r2SCAN gives a neutral Sr vacancy in Sr2Au6AgZn [C2/m] (30-atom cell) an average outward displacement of the defect's nearest neighbors of 0.012 Å and a displacement d_max of the most displaced host atom of 0.179 Å. r2SCAN gives a neutral Ga-site vacancy in ScAgGa [P31m] (27-atom cell) an average outward displacement of the defect's nearest neighbors of -0.054 Å and a displacement d_max of the most displaced host atom of 0.265 Å.